First-principles data

Calculations on substitutional Cl on the Al site at the Σ3 (112)[1-10] symmetric tilt grain boundary of CsCl-type RhAl (0.87 nm² per solute atom) with GGA-PBEsol (remark: not checked against measurements) yield an E_seg,min (from a substitutional site in bulk RhAl, negative if bound) of -0.65 eV.
With harmonic transition-state theory on rev-vdW-DF2, we obtain for the splitting of surface-bound NH3 into surface-bound NH2 and H on the molybdenum (321) surface already carrying 2.4 cyclopentadienyl ligands per square nanometer (simulation cell of 1.67 nm² in the surface plane) (remark: this method missed its lab check on clean surfaces' barriers; the layer has a lower arrangement that the search missed; any barrier to entering the layer is left out) a log10 of the reactive sticking coefficient at 300 °C, neglecting site blocking by the layer of -2.3.
Calculations on iridium at the silicon position (Ir_Si) in zinc-blende Ge0.5Si0.5 (ordered model, q = +1, n_def = 1×10²⁰ cm⁻³, without phonon-carrier scattering) with PBEsol (partly with r2SCAN force constants) + T-matrix and Boltzmann transport (remark: the same calculation in r2SCAN missed its lab check on dopants that give free carriers; from a small supercell, whose images affect the defect strongly; the real, disordered material conducts heat much less well) yield an average phonon-defect scattering rate at 0.5 THz due to the mass difference only of 0.067 ns⁻¹, an average phonon-defect scattering rate at 1 THz due to the mass difference only of 1.6 ns⁻¹, an average phonon-defect scattering rate at 1.5 THz due to the mass difference only of 24 ns⁻¹, an average phonon-defect scattering rate at 2 THz due to the mass difference only of 190 ns⁻¹, an average phonon-defect scattering rate at 3 THz due to the mass difference only of 33 ns⁻¹ and an average phonon-defect scattering rate at 4 THz due to the mass difference only of 34 ns⁻¹.
Calculations on gaseous Pd(MeCp)(allyl) (name: (allyl)(methylcyclopentadienyl)palladium) with binary-encounter-Bethe (BEB) theory on G0W0 levels//ωB97X-D3(BJ) (remark: not checked against measurements) yield a total electron ionization cross section at 8 eV of 0.255 Å², a total electron ionization cross section at 10 eV of 1.41 Å², a total electron ionization cross section at 12 eV of 3.12 Å², a total electron ionization cross section at 15 eV of 6.67 Å², a total electron ionization cross section at 20 eV of 13.2 Å² and a total electron ionization cross section at 30 eV of 22.4 Å².